Q: What does LAK give for B substituting for N (next to 6 Ti) in TiZrCN (R3m) (25% B)?
A: The density of states within about 0.4 eV of the Fermi energy is 0.266 states/eV per atom.